Calculated properties

According to r2SCAN, the (310) facet of Cr₃Rh₇ (C2/m) has an E_vac − EF of 4.46 eV.
According to r2SCAN, the (011) facet of AuTc₅Zr₆ (Immm) has an E_vac − EF of 3.62 eV.